KHgIn3 (I4mm, tetragonal); r2SCAN meta-GGA; interband imaginary permittivity ε″ at 3 eV 12; interband imaginary permittivity ε″ at 5 eV 3.0
BaLaZn4 (Imm2, orthorhombic); r2SCAN meta-GGA; V/N 24.2 Å³/atom
Zr2RuPdSb2 (I-42d); r2SCAN meta-GGA; ΔE(VB1–VB2) 0.00 eV
C28H18N4O4S4 (P-1, triclinic); r2SCAN+rVV10; electron effective mass mn* (density of states) 2.7 m_0; conduction band effective density of states Nc at 300 K 1.1e+20 per cm³; energy distance from the lowest conduction band to the next 0.27 eV; effective hole mass 9.6 m_0; mh* (DOS) 6.0 m_0; valence-band effective DOS at 300 K 3.7e+20 per cm³
BaRh3Si2 (P6/mmm, hexagonal); r2SCAN meta-GGA; first-neighbor distance r(Rh–Si) 2.44 angstrom; first-neighbor distance r(Ba–Si) 3.38 angstrom
MgGa6 (P4/mmm, tetragonal); r2SCAN meta-GGA; reflectance at 450 nm 86 %; reflectance at 550 nm 85 %; reflectance at 633 nm 84 %; reflectance at 650 nm 84 %
Sc2Co2Si (Immm, orthorhombic); r2SCAN meta-GGA; magnetisation μ0M 0.15 T; spin polarisation P(EF) -25 %
Pb5Zr3Ti2O15 (Cmm2); r2SCAN meta-GGA; mean Bader basin volume V_Bader of Pb 20.7 Å^3; mean Bader basin volume V_Bader of Zr 10.1 Å^3; mean Bader basin volume V_Bader of Ti 7.3 Å^3; mean Bader basin volume V_Bader of O 13.4 Å^3
EuZn5 (P6/mmm, hexagonal); r2SCAN meta-GGA; logarithmic volume derivative of the magnetic moment 0.04; K 71.4 GPa
MoRhIr2 (Ama2, orthorhombic); r2SCAN meta-GGA; interband imaginary permittivity ε″ at 3 eV 41; interband imaginary permittivity ε″ at 5 eV 10
Zr2MnRh (Fm-3m); r2SCAN meta-GGA; net magnetization 0.56 μB per atom
KNaGdTaO5 (P4/nmm); r2SCAN meta-GGA; magnitude of e²qQ/h at the Na site 1.86 MHz; highest nuclear quadrupole resonance frequency of sodium 0.932 MHz; EFG tensor eigenvalue Vzz for Gd 3.56 ×10²¹ V/m²; asymmetry parameter of the electric field gradient at Gd 0.00; magnitude of e²qQ/h at the Gd site 109 MHz; highest nuclear quadrupole resonance frequency of gadolinium 54.6 MHz
Ca2RuH6 (Fm-3m, cubic), 99Ru Mössbauer effect; r2SCAN meta-GGA; Ru Mössbauer shift δ (w.r.t. Ru metal) -0.14 mm/s; Ru quadrupole coupling constant 0.00 mm/s
NaTlCdCl6 (P-31c, trigonal); r2SCAN+rVV10; occupied Cl 3p band centre relative to the VBM -1.10 eV
Cu3(PO4)2 (R3); r2SCAN meta-GGA; Pugh ratio (K/G) 1.90; longitudinal sound velocity 5.15 km s⁻¹; S-wave velocity VS 2.87 km s⁻¹; Debye sound velocity vD 3.19 km s⁻¹; TD 417 K; glass limit of κ_lat 1.2 W m-1 K-1
YScAg4 (Cmmm); r2SCAN meta-GGA; ratio of absorption cross-section to particle volume for a small sphere suspended in water at wavelengths of 400 to 700 nm 20 μm²/μm³; ratio of absorption cross-section to particle volume for a small sphere suspended in water at wavelengths of 700 to 1350 nm 6.9 μm²/μm³
KCuPdO2 (Imma); r2SCAN shifted to the HSE06 gap; refractive index for 589 nm light polarised parallel to the a-axis 2.35; refractive index nb at 589 nm 2.38; c-axis refractive index at 589 nm 2.26
C11H14N2OS (P-1, triclinic); r2SCAN+rVV10; mean Bader basin volume V_Bader of C 9.3 Å^3; mean Bader basin volume V_Bader of H 6.0 Å^3; mean Bader basin volume V_Bader of O 17.5 Å^3; mean Bader basin volume V_Bader of N 13.1 Å^3; mean Bader basin volume V_Bader of S 31.2 Å^3
TiIrSn (Cm, monoclinic); r2SCAN meta-GGA; ⟨q_Bader⟩(Ti) 1.49 e; ⟨q_Bader⟩(Ir) -1.79 e; ⟨q_Bader⟩(Sn) 0.30 e
Ti4Fe2In5 (P2/m, monoclinic); r2SCAN meta-GGA; per-atom electron population of the occupied Ti(3d) states 2.9; band center ε_3d − EF of occupied Ti states -1.76 eV; per-atom electron population of the occupied Fe(3d) states 6.8; band center ε_3d − EF of occupied Fe states -2.27 eV; per-atom electron population of the occupied In(5s) states 1.1; band center ε_5s − EF of occupied In states -6.01 eV
Sc2CuB6 (Pbam, orthorhombic); r2SCAN meta-GGA; V/N 9.4 Å³/atom
La9B3C6I5 (Pmmn, orthorhombic); r2SCAN meta-GGA; V/N 24.4 Å³/atom
K4ScPu3Te8 (R-3m); r2SCAN+rVV10; V/N 35.4 Å³/atom
Sc4AsP2Se (P2/m, monoclinic); r2SCAN meta-GGA; compression modulus 97 GPa